DFT results

Calculations on a dangling bond of Si3≡Si• type near the Si(001)/SiO2 interface (model 3) (0.8 Å into the Si from interface 2, total charge 0, reaction: Si• + NH3 → Si-NH2 + H) with HISS + transition-state theory with a kT/h prefactor (remark: one path at one site in one model; the bonds that change differ from those named; the released atom ends up bonded, not free; the products have a lower arrangement; not checked against measurements) yield a common logarithm of the zero-point-corrected back-reaction rate in s⁻¹ at 125 °C of 3.0 and a common logarithm of the zero-point-corrected back-reaction rate in s⁻¹ at 400 °C of 7.3.